{"compound": "CH4 on substrate-free monolayer h-BN", "system": "not dissociated, surface concentration 0.74E14 cm-2", "method": "r²SCAN+rVV10", "shortest non-bonded adsorbate C to surface N distance [Å]": 3.35, "maximum change in C–H bond length upon adsorption [Å]": 0.002}